hybrid DFT (HSE06) run on Th2CuAgP2O2 in P-4m2 (remark: doubtful: it includes the strain energy of another functional's geometry) finished: formation energy per atom = -2.07 eV per atom
hybrid DFT (HSE06) run on Pd2Te in P6_3/mmc finished: D(E) averaged from about 0.4 eV below to about 0.4 eV above E_F = 0.451 states/eV per atom
DFT (r2SCAN) run on LuNiAl2 in Cmcm finished: atomic volume = 16.8 Å^3/atom
PBEsol+DMFT run on ZnPd3 in P6_3/mmc finished: largest lasting magnetic moment of any d shell in the paramagnetic regime = 0.034 μB, largest instantaneous d-shell moment m_inst = 0.557 μB, m*/m_band = 1.060